First-principles data

With optB88-vdW, we obtain for WPtSe2Te2 in P2/m, No. 10 a lowest ω_opt(Γ) (< 0 if imaginary) of 50.11 cm^-1.
Calculations on PdNi3GeSi3 in Pm, No. 6 with DFT (r2SCAN) yield a cell volume per atom of 13.0 Å³ per atom.
Calculations on ordered Hf0.25Ti0.75O2 in C2/m, No. 12 (strained +2.4% in shear between [001] and [010]) with hybrid DFT (HSE06) yield a calculated energy band gap of 3.40 eV.
As measured, MgGeO3 (phase not stated) has a formation enthalpy of -1208.3 kJ/mol (298 K). With DFT-PBE, we obtain for clinopyroxene MgGeO3 a ΔH_f of -2.15 eV atom⁻¹.
In the lab, BP (F-43m) shows a = 4.538 Å (sphalerite, 298 K, low-temperature form) and a density of 2.9 g/cm³ (sphalerite, low-temperature form). Calculations on zinc-blende BP in F-43m with DFT-PBEsol yield a unit-cell edge length a of 4.521 Å, a D_calc of 3.004 g cm⁻³, an avg. NN distance r_NN of 1.957 Å, a shortest P–X distance (X in the first shell) of 1.957 Å and a d_max from P to its first coordination shell of 1.957 Å.
With MACE-MPA-0 (machine-learned potential), we obtain for CsBiO2 in R-3m, No. 166 a Voigt–Reuss–Hill shear modulus of 30.96 GPa, a Young's modulus E in the Hill approximation of 79.20 GPa, a C11 of 118.1 GPa, a C12 of 41.53 GPa, a C13 of 31.61 GPa and a C33 of 96.93 GPa.
With rev-vdW-DF2, we obtain for ScGe2SbTe5 in P3m1, No. 156 a hole effective mass m_h* harmonically averaged over directions of 0.125 m₀.
Calculations on B2Te5 in I4/m, No. 87 with DFT (LDA) (remark: without LO-TO splitting) yield a highest-frequency Γ mode without LO–TO splitting of 634 cm^-1.
With DFT (LDA), we obtain for Co3Au3Sn2 in R3m, No. 160 (external pressure of 4 GPa) a relative change in volume ΔV/V_0 of -2.865 %.
As measured, GaN (P63mc) has a band gap of 3.44 eV (wurtzite, 300 K). Calculations on wurtzite GaN in P63mc, No. 186 with HSE06@PBE yield a calculated energy band gap of 2.92 eV.
With r²SCAN+D4, we obtain for Mg3Zn2CdS3Se3 in P31m, No. 157 (uniaxial strain ε = +2.4% along [0001]) a low-frequency dielectric constant of 7.9.
With rev-vdW-DF2, we obtain for Sc2GeSb2Se7 in P-3m1, No. 164 (-0.75% isotropic strain within the (0001) plane) (remark: doubtful) a hole effective mass m_h* harmonically averaged over directions of 0.594 m₀.
With MACE-MPA-0+D3(BJ) (machine-learned potential), we obtain for ordered In0.4Al0.6P0.4As0.6 in R3m, No. 160 (external pressure of 8 GPa) a lowest ω_opt(Γ) (< 0 if imaginary) of 37.38 cm^-1.
Calculations on WSi2 in Fm-3m, No. 225 with DFT (r2SCAN) yield a DOS near E_F (about ±0.2 eV) of 0.736 states/eV per atom.
With WC, we obtain for Li2TaSbO6 in R3 a hole effective mass m_h* harmonically averaged over directions of 2.142 m₀.
Calculations on Nb2TiWO8 in Cm, No. 8 with DFT (r2SCAN) yield a unit-cell edge length a of 12.74 Å, a length of lattice vector b of 3.889 Å, a unit-cell parameter c of 6.695 Å, a D_calc of 5.822 g cm⁻³, an avg. NN distance r_NN of 1.908 Å and a β (conventional cell) of 110.3 degrees.